DFT results

isolated Co atom dissolved in a-SiOC (9% C, no H), q = +1, mean over supercells by r²SCAN (remark: the glass is a bond-switching model) → Bader charge of Co (at the start of migration) 0.83 e, net spin moment (at the start of migration) 2 μB, distance from Co to its nearest atom (at the start of migration) 2.01 Å, strain energy of the glass (at the start of migration) 0.45 eV
initially bare Si(111), with adatoms and rest atoms (2×2), then modified (added H: 1.3 per nm²), recoil ejection of SiH from the surface, center-of-mass impulse on SiH along the outward normal, with its Si atom 1.49 Å below the highest atom and 3 Si-Si bonds to the substrate, cell area 1.54 nm², T = 0 K by PBEsol on r2SCAN geometries (remark: the same calculation in r2SCAN missed its lab check on differences between elements' cohesive energies) → frozen-atom removal energy (to take neutral SiH far away with every atom frozen) 6.90 eV
Mn solute at the bcc Mo Σ3 (110) twist boundary, replacing Mo, 2.37 solute atoms per nm² by r2SCAN + Landauer transport (remark: this method missed its lab check on pure metals' clean boundaries; the functionals differ widely on the added resistance; what a magnetic solute adds depends strongly on the functional; the functionals differ on the solute's moment; may not be converged) → specific resistance added to the clean boundary's 0.136 fΩ m², specific resistance 0.896 fΩ m², mean electron reflection probability 50.9 %, Landauer conductance per area 0.5679 ×10¹⁵ S/m²
perovskite SrHfO3 with 6 Sn for Hf in 8 formula units, one quasi-random cell, stress-free, space group P-1, pseudocubic axes a ≤ b ≤ c by LDA (remark: the same calculation in r2SCAN+rVV10 missed its lab check) → soft-mode frequency along a 143 cm-1, soft-mode frequency along b 152 cm-1, soft-mode frequency along c 156 cm-1, soft-mode share of the ionic permittivity along a 0.25, soft-mode share of the ionic permittivity along b 0.12, soft-mode share of the ionic permittivity along c 0.10
V_O–H complex near the interface of Al2O3 with Ga-terminated GaAs(001), 0.1 Å into the amorphous Al2O3 from interface 1, the upper cation-terminated (001) face of GaAs against Al2O3 by TASK (remark: one site in one model; a metastable level in HSE06; the same calculation in HSE06 missed its lab check) → transition level above valence band of GaAs (+1/0) 1.46 eV, transition level above valence band of GaAs (0/-1) 0.62 eV
fluorinated monoclinic HfO2(-111), with 18.3 F per nm², after 4.6 exchanges per nm² of O for 2 F, one impact of a neutral 50 eV Ar atom, incident along the normal, on a line that passes 0.85 Å from F 2.1 Å below the top and 1.61 Å from Hf 2.9 Å below the top, slab at 0 K by r2SCAN molecular dynamics (remark: one trajectory, not a mean) → greatest recoil energy of any of the slab's F atoms 14.73 eV
2H-MoS2 (P63/mmc) substitutionally doped with tantalum to 5.8×10²⁰ cm⁻³ (3.12% of the molybdenum sites), bulk layered compound, periodic impurities in the neutral charge state, lattice vectors from r2SCAN+rVV10 before doping, SOC off by LAK on r2SCAN+rVV10 geometries (remark: the same calculation in HSE06 missed its lab check) → optical effective mass of the holes 0.855 m_e, unscreened plasma energy 0.964 eV
densified a-SiO2, reaction Si-O + NH3 → Si-NH2 + H-O of one molecule with one Si-O bond, single site chosen for a low-energy product: bond length 1.63 Å, Si under attack with 4 O neighbors, departing O with 2 Si neighbors and a bond angle of 138° by rev-vdW-DF2 on r2SCAN+rVV10 geometries (remark: barely checked against measurements; the glass is a bond-switching model; other bonds change too; probably about 0.2 eV too low, to judge by coupled cluster on molecules; includes the molecule's move from another atom, where it may react more easily) → activation barrier (from the molecule's lowest state beside the bond) 0.88 eV
amorphous In-Ga-Zn oxide (In:Ga:Zn = 1:2:1), Ga atom (bonded to 4 O; 2.38 Å from the defect) at an O vacancy holding two H (charge +2; as one H on metal and a hydroxyl; the missing O was bonded to 2 Ga and 1 Zn; nearest metals Ga at 1.7 Å, Zn at 2.1 Å, Ga at 2.9 Å, Ga at 3.1 Å and Zn at 3.3 Å) by r²SCAN (remark: such values missed their lab check; a learned potential made the glass; includes a lasting rearrangement of the glass) → quadrupole coupling C_Q of ⁷¹Ga -15.1 MHz, field-gradient asymmetry η 0.32
[Sc(C4H5O6)(H2O)6]2+ in water, dodecahedral, singlet, ligand bound by 1 alcohol OH and 1 carboxyl O, protonated at alcohol O, carboxyl O and coordinated alcohol O; ligand, in any protonation state: L-tartrate by B3LYP-D4/C-PCM with no outer waters → O-H bond length of the most positive H 0.970 Å, zero-point energy 670.1 kJ/mol, coordination number of Sc 8
wurtzite gallium mononitride (P63mc), arsenic-calcium pair (As_N–Ca_Ga), charge +2, spin 1/2, about C1 symmetry, nucleus: Ga with 3 N at 1.88 to 1.89 Å, 2.79 Å from the atom with the most spin by r2SCAN on HSE06 geometries (remark: the isotropic part lacks core polarization; in a test radical the isotropic part was over 25% off the all-electron value) → isotropic ⁶⁹Ga hyperfine coupling a -4.88 MHz, axial ⁶⁹Ga hyperfine coupling b (A∥ = a + 2b) 5.85 MHz
the aqueous cleavage of the Si-H bond of SiH(SiH3)F-H (a cluster model of silicon) by water, 3 further explicit waters, in pure water, associative path by PBE0-D3(BJ)/SMD//B3LYP-D4 (remark: this method missed its lab check) → Gibbs energy of the reactant complex relative to the separated reactants (25 °C) 18.5 kJ/mol, Gibbs energy of the intermediate relative to the separated reactants (adduct, 25 °C) 58.7 kJ/mol, Gibbs energy of the second transition state relative to the separated reactants (Si-H breaks and H transfer, 25 °C) 60.6 kJ/mol, Gibbs energy of the product complex relative to the separated reactants (25 °C) -63.3 kJ/mol
interstitial O near the interface of amorphous ZrO2 on amorphous Al2O3, 2.7 Å into the amorphous ZrO2 from interface 1, bonded to 1 Al + 1 O at charge +2, bonded to 3 Al at charge -2, Fermi level at the VBM of amorphous ZrO2, against O2 molecules by HISS (remark: one site in one model; includes a wider rearrangement of the stack; the defect moves or rebonds away from this site; its depth differs with its charge; not checked against measurements) → formation energy (charge +2) -1.39 eV, formation energy (charge +1) -0.66 eV
antipolar orthorhombic (Pbca) Hf0.5Zr0.5O2 with Ti on 12.5% of the cation sites, clamped to the polar phase's (001) plane at 0% biaxial strain, in its own lowest orientation, one quasi-random Hf14Zr14Ti4O64 cell by HSE06 on r2SCAN+rVV10 geometries (remark: not checked against measurements) → calculated band gap (counting any defect levels) 4.59 eV
bare GaAs(110), Zr atom (bonded to 4 Cl, and to 2 As and Ga of the surface) of intact adsorbed ZrCl4, coverage 0.74 per nm² by PBEsol ΔSCF on r2SCAN+rVV10 geometries (remark: not checked against measurements; less sure, as electrons probably drifted into a level that the hole pulls down; less sure for a transition metal in a compound) → core-level Zr 3d5/2 binding-energy shift (relative to Zr bonded to 4 Cl in gaseous ZrCl4) -2.34 eV
GaN (wurtzite), In content 16.7% of cation sites, (0001)-oriented film at -3% biaxial strain, single Ga40In8N48 special quasirandom structure, lowest unconstrained polarization-switching path found for 48 formula units by r2SCAN+rVV10 (remark: not checked against measurements) → switching barrier 135.7 meV per formula unit
extra O atom at an interstitial site near the amorphous HfO2/amorphous InGa3Zn2O8 interface, 0.0 Å deep into amorphous HfO2 (interface 2), Q = +2 bonded to 2 O, Q = -2 bonded to 2 Hf + 1 In + 1 Zn by HSE (remark: one site in one model; its depth differs with its charge) → net spin moment (charge state +1) 1 μB, length of the O atom's shortest bond, to O (charge state +1) 1.290 Å, intrinsic atomic orbital (IAO) charge of the O atom (charge state +1) -0.34 e, largest Hirshfeld spin of one atom, on O (charge state +1) 0.48 μB
interstitial Ga in amorphous TiN, initially placed in the largest voids and relaxed, averaged over sites by r²SCAN (remark: this method missed its lab check; a learned potential made the glass; a lower path may be missing; other atoms move most in some hops; the glass settled further at some sites; single hops understate the barrier to diffusion) → barrier of the easiest single hop 1.64 eV
clean GaSb(110), reaction Ga(C2H5)3(g) → Ga(C2H5)2* + C2H5* (dissociative adsorption; Ga(C2H5)2 goes to the Sb atom and C2H5 to the Ga atom) at two bonded surface atoms (bare Ga and bare Sb), 1.58 nm² cell by ωB97M-V//r2SCAN+rVV10 (remark: not checked against measurements) → adsorption energy before reaction (negative if bound) -1.21 eV, reaction energy (from the separated reactants to the product) -1.58 eV
interstitial H near the interface of SiO2 on relaxed Si0.25Ge0.75(001), depth 8.6 Å in Si0.25Ge0.75 from interface 1, 1 Ge + 1 Si neighbours for q = +1, 1 Si for q = -1 by r²SCAN (remark: one site in one model; the same calculation in HSE06 missed its lab check) → effective correlation energy U (charge 0) -0.44 eV
amorphous mixed oxide of indium, gallium and zinc in the atomic proportions 3:1:2, mean spectrum of 56 random O atoms, without defects, with a broadening of 1 eV, energy calibration based on the measured peak position of ZnO by r2SCAN with half a core hole (remark: not checked against measurements; a learned potential made the glass) → peak cross-section of the O K-edge absorption (1st of 2 peaks) 0.90 Mb, peak cross-section of the O K-edge absorption (2nd of 2 peaks) 0.90 Mb
ordered In0.5Al0.5P (P-4m2), gadolinium at the aluminum position (Gd_Al) by DD-RSH-CAM → distance from the Gd atom to its nearest neighbour, P (charge 0) 2.71 Å, displacement of the Gd atom from the lattice site (charge 0) 0.02 Å
HF adsorbed on Al/Cu-terminated η2-CuAl(001) (axes b < c < a) by detailed balance with unit sticking on r2SCAN+rVV10//rev-vdW-DF2 (remark: the same calculation in rev-vdW-DF2 missed its lab check on binding energies) → log10 of the desorption rate constant in s⁻¹ (200 °C) 9.7, log10 of the desorption rate constant in s⁻¹ (300 °C) 10.6, log10 of the desorption rate constant in s⁻¹ (400 °C) 11.2
Si-Ge bond breaking by NH2O⁻(aq) in SiGe modeled as a Si(OH)3-GeH3 cluster, 3 additional explicit H₂O, etchant at 1 mol L⁻¹, associative reaction path by ωB97M-V/SMD//B3LYP-D4 (remark: this method missed its lab check; the change with temperature is unreliable; ωB97M-V's barriers for Ge and SiGe are far above those from measured etch rates) → Gibbs energy barrier at 80 °C (largest rise from the reactants or any minimum reached first) 42.7 kJ/mol, log10 of the Eyring rate per bond in s⁻¹ (80 °C, 1 mol/L of etchant) 6.5
reaction Ta(cyclo[CCHCHCHCH])(CO)4* → Ta(CO)4* + cyclo[CCHCHCHCH]* on N-terminated ε-TaN(10-11) by optB88-vdW//rev-vdW-DF2 (remark: this method puts whole depositions too far uphill; an adsorbate's ring lies on the surface, and has nearly left its metal) → reaction energy (each species adsorbed separately) -1.34 eV
a-In-Sn-Zn-O (In:Sn:Zn = 4:1:1) containing an H_i defect, q = +1, O–H group with O–Zn = 2.05 Å, O–In = 2.22, 2.23 Å, H···O = 1.92 Å to the next O by r²SCAN (remark: a learned potential made the glass; this method's wavenumbers just missed their lab check) → harmonic O-H stretch wavenumber 3463 cm-1, O-H bond length 0.979 Å, Bader charge of H 0.61 e
CaF2 (calcium difluoride) (Fm-3m), phosphorus at the fluorine position (P_F) by r²SCAN → displacement of the P atom from the lattice site (charge +2) 2.85 Å
Si-doped AlSb (F-43m, 6.25% of Sb sites substituted, 1.1×10²¹ cm⁻³), periodic dopants (q = 0), undoped r2SCAN+rVV10 cell by r²SCAN (remark: the same calculation in HSE06 missed its lab check) → change from spin-orbit coupling in the optical effective mass (undoped host with as many holes in rigid bands) 28 %
amorphous mixed oxide of indium, gallium and zinc in the atomic proportions 2:3:1, Ga atom (neighbours O at 1.84, 1.87, 1.88 and 1.88 Å; nearest metal Ga at 3.23 Å; 4.31 Å from the defect) at an O vacancy with one H 4.0 Å away (charge 0; as H on metal; the missing O was bonded to 2 In and 2 Ga; the metals nearest to the vacant site are In at 1.7 Å, Zn at 1.8 Å, Ga at 2.2 Å, Ga at 3.2 Å and Ga at 3.6 Å) by r²SCAN (remark: a learned potential made the glass; it may ionize in a larger cell; this form is never the stable one in HSE06) → net s spin on the atom (in its PAW sphere) 0.006 electrons, net p spin on the atom (in its PAW sphere) 0.004 electrons, net d spin on the atom (in its PAW sphere) 0.001 electrons
amorphous ternary oxide containing indium and gallium in a mole ratio of 1 to 5, In atom (bonded to 4 O; 3.21 Å from the defect) at interstitial H (charge +1; as a hydroxyl; nearest metals Ga at 2.3 Å, Ga at 2.5 Å, Ga at 2.7 Å, In at 2.9 Å and In at 3.1 Å) by LAK on r2SCAN geometries (remark: such values missed their lab check, which had only other elements; a learned potential made the glass) → quadrupole coupling C_Q of ¹¹⁵In -358 MHz
diamond(111), with one H on each top C atom, band of the antisymmetric Si-C stretch of CH3 bonded to Si (2 modes per cell) at the reacting site after the step C-H* + SiMe3(NMe2) → C-SiMe3* + HNMe2, 0.9 nm² cell by rev-vdW-DF2 (remark: not checked against measurements; the product may have lower forms) → infrared intensity (per cell, field normal to the surface) 0.0 km/mol
4H-carborundum, vanadium at the silicon position next to a native carbon interstitial, 4H polytype, charge +2, spin 1/2, on the quasi-cubic site of Si, about Cs symmetry, nucleus: Si with 4 C at 1.86 to 1.92 Å, 3.55 Å from the atom with the most spin, mean of 2 alike by r2SCAN on HSE06 geometries → net spin on the atom (in its Voronoi cell) 0.033 electrons